Simulation summary

We ran r2SCAN+rVV10 on Cl/Ir(100) with 0.9 Cl atoms nm⁻² adsorbed on the originally clean surface (periodic surface cell, 1.18 nm² in area) (remark: from a provisional projection) and found that its arithmetic mean of the Cl-Ir ICOHP over added Cl atoms bonded to 2 Ir is -2.56 eV and its mean chlorine–iridium bond order (ICOBI) for added chlorine bound to 2 Ir is 0.36.